{"formula": "monoclinic RbHIBr", "sg": "Pm", "xc": "HSE06", "calculated least direct gap [eV]": 4.91, "calculated band gap with spin-orbit coupling [eV]": 4.66, "calculated least direct gap with spin-orbit coupling [eV]": 4.66}
{"formula": "trigonal NpVI6", "sg": "P-31m", "xc": "HSE06", "calculated least direct gap [eV]": 1.80}
{"formula": "Ba2MgSnS5", "sg": "Cmc21", "xc": "HSE06", "calculated least direct gap [eV]": 1.26, "calculated band gap with spin-orbit coupling [eV]": 1.23, "calculated least direct gap with spin-orbit coupling [eV]": 1.23}
{"formula": "NaNpWO4(SO4)", "sg": "C2", "xc": "r2SCAN+U", "calculated least direct gap [eV]": 2.23, "calculated band gap with spin-orbit coupling [eV]": 1.96}
{"formula": "tetragonal NaLuCr2O8", "sg": "I-4m2", "xc": "HSE06", "calculated least direct gap [eV]": 3.45, "calculated band gap with spin-orbit coupling [eV]": 3.45}
{"formula": "monoclinic NaCeNiSe3", "sg": "P21/m", "xc": "HSE06", "calculated least direct gap [eV]": 0.56}
{"formula": "orthorhombic HoAcO3", "sg": "Pnma", "xc": "r²SCAN", "remark": "4f levels left out", "calculated least direct gap [eV]": 5.09, "calculated band gap with spin-orbit coupling [eV]": 4.96, "calculated least direct gap with spin-orbit coupling [eV]": 5.04}
{"formula": "orthorhombic BaSnS2", "sg": "Pmc21", "measured": "BaSnS2 (monoclinic, P21/c): band gap 2.4 eV", "xc": "HSE06", "calculated least direct gap [eV]": 1.24, "calculated band gap with spin-orbit coupling [eV]": 1.16, "calculated least direct gap with spin-orbit coupling [eV]": 1.23}
{"formula": "orthorhombic Li2AgPbF8", "sg": "Cmmm", "xc": "HSE06", "calculated least direct gap [eV]": 3.08, "calculated band gap with spin-orbit coupling [eV]": 3.03}
{"formula": "monoclinic Ag2Sc2PaS6", "sg": "C2/m", "xc": "HSE06", "calculated least direct gap [eV]": 1.66}
{"formula": "K4InBr4Cl", "sg": "I4/m", "xc": "HSE06", "calculated least direct gap [eV]": 3.88, "calculated band gap with spin-orbit coupling [eV]": 3.82}
{"formula": "monoclinic In4Ti3Br12", "sg": "Cm", "xc": "HSE06", "calculated least direct gap [eV]": 1.78}